Simulation summary

Calculations on an O atom (bonded to 1 In, 1 Ga and 1 Zn; 3.36 Å from the defect) at interstitial H (charge -1; as a hydroxyl; nearest metals Zn at 2.1 Å, Ga at 2.3 Å, Ga at 2.5 Å, In at 2.9 Å and In at 3.2 Å) in amorphous InGaZnO4 cooled from the melt at 270 K/ps with LAK on r2SCAN geometries (remark: such values missed their lab check; a learned potential made the glass; metals trap two of the electrons, and in HSE06 such forms are almost never as stable as charge +1; includes a lasting rearrangement of the glass) yield a C_Q (e²qQ/h) of ¹⁷O of 3.67 MHz. Calculations on an O atom (bonded to 4 In at 2.17 to 2.24 Å) in a-In–Ga–Zn–O with cation ratio In:Ga:Zn = 4:2:3 (defect-free, melt-quenched sample 2) with r2SCAN with semicore states (remark: such values missed their lab check; a learned potential made the glass) yield a C_Q (e²qQ/h) of ¹⁷O of -2.08 MHz. With r2SCAN meta-GGA, we obtain for an O atom (bonded to 4 Zn; 2.88 Å from the defect) at an O vacancy holding one H (charge +1; as H on metal; the missing O was bonded to 2 Ga and 1 Zn; nearest metals Ga at 1.7 Å, Zn at 1.8 Å, Ga at 3.0 Å, Zn at 3.5 Å and Zn at 3.5 Å) in gallium zinc oxide (amorphous, 1 Ga per 5 Zn) (remark: such values missed their lab check; a learned potential made the glass; includes a lasting rearrangement of the glass) a C_Q (e²qQ/h) of ¹⁷O of 1.34 MHz and an electric field gradient asymmetry parameter of 0.45. With HSE06 on r2SCAN geometries, we obtain for an O atom (bonded to 4 In; 3.06 Å from the defect) at an O vacancy (charge +2; the missing O was bonded to 1 In and 2 Ga; nearest metals Ga at 2.0 Å, In at 2.1 Å, Ga at 2.3 Å, Zn at 2.7 Å and In at 3.4 Å) in a-In–Ga–Zn–O with cation ratio In:Ga:Zn = 3:1:1 (remark: such values missed their lab check; a learned potential made the glass) a C_Q (e²qQ/h) of ¹⁷O of 1.99 MHz. With r2SCAN meta-GGA, we obtain for an O atom (bonded to 4 In; 3.70 Å from the defect) at an O vacancy holding two H (charge +2; as one H on metal and a hydroxyl; the missing O was bonded to 4 In; nearest metals In at 2.1 Å, In at 2.2 Å, In at 2.3 Å, In at 2.3 Å and In at 3.4 Å) in a-In–Ga–Zn–O with cation ratio In:Ga:Zn = 10:1:1 (remark: such values missed their lab check; a learned potential made the glass) a C_Q (e²qQ/h) of ¹⁷O of 2.75 MHz and an electric field gradient asymmetry parameter of 0.36. Calculations on an O atom (bonded to 1 Ga and 2 Zn at 1.83 to 1.99 Å) in a-In–Ga–Zn–O with cation ratio In:Ga:Zn = 1:1:4 (defect-free, melt-quenched sample 4) with r2SCAN meta-GGA (remark: such values missed their lab check; a learned potential made the glass) yield a C_Q (e²qQ/h) of ¹⁷O of 5.53 MHz and an electric field gradient asymmetry parameter of 0.58. Calculations on an O atom (bonded to 2 In and 1 Zn; 2.70 Å from the defect) at interstitial H (charge +1; as a hydroxyl; nearest metals In at 2.6 Å, In at 2.6 Å, In at 2.7 Å, In at 2.8 Å and Zn at 3.5 Å) in amorphous In-Ga-Zn oxide (In:Ga:Zn = 5:1:6) with r2SCAN meta-GGA (remark: such values missed their lab check; a learned potential made the glass; includes a lasting rearrangement of the glass) yield a C_Q (e²qQ/h) of ¹⁷O of 5.03 MHz and an electric field gradient asymmetry parameter of 0.67. Calculations on an O atom (bonded to 4 In at 2.16 to 2.32 Å) in amorphous In-Zn oxide (In:Zn = 1:3) (defect-free, quenched sample 1) with HSE06 on r2SCAN geometries (remark: such values missed their lab check; a learned potential made the glass) yield a C_Q (e²qQ/h) of ¹⁷O of -2.37 MHz. Calculations on an O atom (bonded to 1 In and 3 Zn; 2.96 Å from the defect) at interstitial H (charge -1; as H on metal; nearest metals Zn at 1.7 Å, In at 1.8 Å, Zn at 2.7 Å, Zn at 2.8 Å and Zn at 2.8 Å) in indium zinc oxide (amorphous, 1 In per 1 Zn) with r2SCAN meta-GGA (remark: such values missed their lab check; a learned potential made the glass; usually not the lowest form at this charge) yield a C_Q (e²qQ/h) of ¹⁷O of 2.56 MHz and an electric field gradient asymmetry parameter of 0.73. With LAK on r2SCAN geometries, we obtain for an O atom (bonded to 1 In and 3 Zn; 3.35 Å from the defect) at an O vacancy (charge +2; the missing O was bonded to 3 In and 1 Zn; nearest metals Zn at 1.9 Å, In at 1.9 Å, In at 2.6 Å, In at 2.9 Å and In at 3.0 Å) in amorphous In-Ga-Zn oxide (In:Ga:Zn = 3:1:2) (remark: such values missed their lab check; a learned potential made the glass) a C_Q (e²qQ/h) of ¹⁷O of 2.58 MHz. With r2SCAN meta-GGA, we obtain for an O atom (bonded to 3 Ga at 1.84 to 1.94 Å) (the higher in coupling of 2 such) in amorphous form of Ga2O3 (defect-free, melt-quenched sample 4) (remark: such values missed their lab check; a learned potential made the glass) a C_Q (e²qQ/h) of ¹⁷O of 5.70 MHz and an electric field gradient asymmetry parameter of 0.24. With r2SCAN meta-GGA, we obtain for an O atom (of a hydroxyl; neighbours Zn at 2.10 Å (which has 4 O), In at 2.18 Å (6 O), In at 2.35 Å (5 O); H at 0.996 Å; 1.0 Å from the defect) at interstitial H (charge +1; as a hydroxyl; nearest metals Zn at 2.2 Å, Zn at 2.5 Å, In at 2.6 Å, In at 2.8 Å and In at 2.8 Å) in a-In–Ga–Zn–O with cation ratio In:Ga:Zn = 1:1:2 (remark: such values missed their lab check; a learned potential made the glass) a C_Q (e²qQ/h) of ¹⁷O of -4.29 MHz and an electric field gradient asymmetry parameter of 0.57.